Computed values

transition-state theory on HSE06-D3(BJ)//r²SCAN+rVV10 run on low-cristobalite SiO2(101) carrying 4.9 single (Q³) SiOH groups per 100 Å², reaction O-H* + SnBr4 → O-SnBr3* + HBr (first ligand exchange), cell area 1.63 nm² (remark: r2SCAN+rVV10 missed its lab check on barriers; the products lie above the transition state) finished: log10 of the gas-surface reaction rate per available site (s⁻¹) at a reactant partial pressure of 1 Torr and 100 °C = -3.0, log10 of the gas-surface reaction rate per available site (s⁻¹) at a reactant partial pressure of 1 Torr and 200 °C = -2.6, log10 of the gas-surface reaction rate per available site (s⁻¹) at a reactant partial pressure of 1 Torr and 300 °C = -2.4, log10 of the gas-surface reaction rate per available site (s⁻¹) at a reactant partial pressure of 1 Torr and 400 °C = -2.2, log10 k for the surface reaction of the adsorbed reactant (k in s⁻¹, 100 °C) = 1.1, log10 k for the surface reaction of the adsorbed reactant (k in s⁻¹, 200 °C) = 3.3